First-principles data

formula	space group	theory	formation energy [eV per atom]
Mg₃RhCu₂	P-3m1, trigonal	r²SCAN+D3(BJ)-ATM	-0.2